First-principles data

* gaseous AsH2I⁺, doublet, cation of: iodoarsine: ωB97X-D3(BJ) (remark: the ion may have a lower form) As-H distance (center to ligand) 1.502 Å, As-I distance 2.401 Å, H-As-H angle 107 degrees, H-As-I angle 108 degrees
* gaseous AsH2(OH)⁻, doublet, anion of: hydroxyarsine: ωB97X-D3(BJ) (remark: more diffuse functions might bind the anion more; the ion is at best metastable) As-H distance (center to ligand) 1.522 Å, As-O distance 2.123 Å, H-As-H angle 94 degrees, smallest H-As-O angle 85 degrees, largest H-As-O angle 89 degrees
* gaseous AsH2Cl⁻, doublet, anion of: chloroarsine: ωB97X-D3(BJ) As-H distance (center to ligand) 1.519 Å, As-Cl distance 2.895 Å, smallest Cl-As-H angle 85 degrees, largest Cl-As-H angle 86 degrees, H-As-H angle 92 degrees
* gaseous AsH2⁺, singlet, cation of: arsenic dihydride: ωB97X-D3(BJ) As-H distance (center to ligand) 1.522 Å, H-As-H angle 92 degrees
* gaseous AsHI⁻, singlet, anion of: hydridoiodoarsenic: ωB97X-D3(BJ) As-H distance 1.529 Å, As-I distance 2.613 Å, H-As-I angle 92 degrees
* gaseous AsH(vinyl)⁺, singlet, cation of: hydrido(vinyl)arsenic: ωB97X-D3(BJ) As-H distance (center to ligand) 1.520 Å, As-C distance (center to ligand) 1.843 Å, C-As-H angle 97 degrees
* gaseous AsHMe⁺, singlet, cation of: hydrido(methyl)arsenic: ωB97X-D3(BJ) As-H distance (center to ligand) 1.523 Å, As-C distance 1.892 Å, C-As-H angle 95 degrees
* gaseous AsH2(OtBu), name: (tert-butoxy)arsine: ωB97X-D3(BJ) As-H distance (center to ligand) 1.531 Å, As-O distance 1.779 Å, H-As-H angle 91 degrees, H-As-O angle 100 degrees
* gaseous AsH2: PBE0-D3(BJ) As-H distance (centre to ligand) 1.523 Å, intrinsic atomic orbital charge on the central As 0.02 e, Bader charge on the central As 0.55 e
* gaseous AsHCl2, name: dichloroarsine: ωB97X-D3(BJ) As-H distance 1.521 Å, As-Cl distance (center to ligand) 2.166 Å, Cl-As-Cl angle 100 degrees, Cl-As-H angle 94 degrees
* gaseous AsH(NH2)⁻, singlet, anion of: amidohydridoarsenic: ωB97X-D3(BJ) As-H distance (center to ligand) 1.552 Å, As-N distance 1.937 Å, H-As-N angle 98 degrees